Calculated properties

HSE06@PBE predicts that a (100)-oriented indium(I) chloride surface in #63 (6.4 Å thin film) has a calculated smallest direct gap of 2.595 eV.

PBE+D3(BJ) gives a neutral Mo vacancy (site 1 of 2) in Nb2Mo2Se5Te3 in Pm (24-atom cell) a mean outward shift of the defect site's first shell of neighbours of -0.038 Å and a largest shift of a host atom of 0.325 Å.

r²SCAN predicts that YTeCl in #186 has a calculated smallest direct gap of 2.536 eV.

r2SCANh predicts that a neutral vacancy on the N sublattice in InScN₂ in #166 (supercell size: 28 atoms) has a calculated widest gap near the Fermi level of 2.054 eV and a calculated gap between filled and empty levels of 0.000 eV.